Simulation summary

formula	symmetry	system	functional	remark	result
Ti4C2AsP	P-6m2	(11-20) surface, 7.8 Å film	HSE06 hybrid DFT	-	computed band gap 0.0 eV
CdZn5O6	P31m	neutral antisite cadmium on the zinc sublattice (CdZn) (site 2 of 2), 36-atom host supercell	B1WC	-	computed widest gap near the Fermi level 1.743 eV; computed gap between filled and empty levels 1.743 eV
KNa2P	Pmmn	-	HSE06 hybrid DFT	-	lattice constant a 4.923 Å; lattice constant b 6.445 Å; lattice constant c 7.080 Å; density 1.716 g/cm³; mean distance to the nearest neighbour 3.062 Å; shortest distance between two atoms 2.924 Å
RbLiRuF6	P312	-	SevenNet-0 (machine-learned potential)	-	bulk modulus 27 GPa
HfGeO4	I41/a	hafnium-site lanthanum (LaHf), substitution level 1/4	DFT (PBEsol)	-	substitution energy 3.3 eV
CrRu3	Imm2	(100) surface, 6.7 Å film	r2SCAN meta-GGA	doubtful	spin polarisation near the Fermi level 31.18 %; largest spin moment on one atom 3.544 μB
CsPO2H2	Pnma	phosphorus-site nitrogen (NP), substitution level 1/8	HSE06 hybrid DFT	-	substitution energy 5.0 eV
TiSiO4	P63mc	neutral Cu interstitial, 36-atom cell, from the pure elements	r2SCAN meta-GGA	-	formation energy 3.5 eV
TaWS2Se2	-	selenium-site bromine (BrSe) (next to 1 Ta and 2 W) in a sheet, substitution level 1/12	r2SCAN meta-GGA	doubtful	work function 5.8 eV
ordered Ge1.75Si0.25C	P3m1	neutral germanium vacancy (VGe) (site 2 of 7), 36-atom host supercell	r2SCAN meta-GGA	-	largest shift of a host atom 0.466 Å
KAgC2	P4/mmm	-	HSE06 hybrid DFT	-	computed widest gap near the Fermi level 3.319 eV; computed gap between filled and empty levels 3.319 eV
AgZn2InTe4	I-42m	-	HSE06 hybrid DFT	-	computed widest gap near the Fermi level 1.469 eV; computed gap between filled and empty levels 1.469 eV
AlBN2	R3m	neutral antisite boron on the aluminum sublattice (BAl), 52-atom host supercell	DFT (PBEsol)	-	computed widest gap near the Fermi level 3.054 eV; computed gap between filled and empty levels 3.054 eV
Ba2LaTi2O7	I4/mmm	neutral oxygen vacancy (VO) (site 2 of 3), 24-atom host supercell	r2SCAN meta-GGA	-	mean outward shift of the defect site's first shell of neighbours 0.087 Å; largest shift of a host atom 0.087 Å
Ta4WRu	P4/mmm	(110)-oriented surface, d_slab = 9.0 Å	optB88-vdW	-	computed band gap 0.0 eV
CoNi5Cu4	P4/mmm	-	MACE-MPA-0 (machine-learned potential)	without LO-TO splitting	highest zone-center phonon frequency 258 cm-1
NaGdSe2	R-3m	(11-20)-oriented surface, d_slab = 4.1 Å	HSE06 hybrid DFT	-	largest spin moment on one atom 7.040 μB
clinopyroxene MgGeO3	-	magnesium-site molybdenum (MoMg) (site 2 of 2), dopant: Mo, 25%	PBEsol+DMFT	-	largest lasting moment of a d shell in the paramagnet 2.806 μB; largest instantaneous moment of a d shell 2.948 μB
LaAu3As2	P-1	(010)-oriented surface, d_slab = 14.1 Å	DFT (PBEsol)	-	surface energy 0.5 J/m2
LaPt	Fm-3m	(110) surface, 16.8 Å film	HSE06 hybrid DFT	doubtful: it includes the strain energy of another functional's geometry	surface energy 1.0 J/m2
Ti3Cu4Ge2	P-62m	(10-10)-oriented surface, d_slab = 15.9 Å	HSE06 hybrid DFT	-	density of states within about 0.2 eV of the Fermi level 0.357 states/eV per atom
RbKTlFeO4	I-4	-	evGW0@r2SCAN	not the ground state	computed band gap 1.7 eV
Ag7Au2Cu	Pm	-	DFT (PBEsol)	-	computed band gap 0.0 eV
CsTl3K4S4	Pm	-	r2SCAN meta-GGA	doubtful: the cell and its end members may not have kept one structure	energy of mixing from CsKS and TlKS in the Pnma structure 19.53 meV/atom
orthorhombic CdP2	-	cadmium-site iron (FeCd), dopant: Fe, 12.5%	PBEsol+DMFT	-	largest lasting moment of a d shell in the paramagnet 3.802 μB; largest instantaneous moment of a d shell 3.846 μB
CaPb3Zr4O12	P1	neutral Zr vacancy (site 3 of 4), 40-atom cell, from the pure elements	HSE06 hybrid DFT	-	formation energy 13.1 eV
BaCa2Au2	Cmc21	-	PET-MAD-S 1.6 (machine-learned potential)	-	formation energy -0.7 eV/atom
LaRhGe	C2/m	(001) surface, 15.6 Å film	HSE06 hybrid DFT	-	density of states within about 0.2 eV of the Fermi level 0.385 states/eV per atom
CsCl-type TmCd	Pm-3m	-	PBEsol+SOC	-	density of states within about 0.2 eV of the Fermi level 4.717 states/eV per atom; largest spin moment on one atom 1.124 μB; largest orbital moment on one atom, in size 2.155 μB
Sr3RhN3	P63/m	-	TM	-	density of states within about 0.4 eV of the Fermi level 0.625 states/eV per atom
Li2ScMnSe4	P2/m	selenium-site bismuth (BiSe) (next to 3 Li, 2 Mn and 1 Sc), substitution level 1/16	BEEF-vdW	-	density of states within about 0.4 eV of the Fermi level 0.225 states/eV per atom; spin polarisation near the Fermi level 65.65 %; net spin moment of the cell 15.03 μB; largest spin moment on one atom 3.998 μB
W4Ru3Ir	Fmm2	-	DFT (PBEsol)	-	formation energy 0.0 eV/atom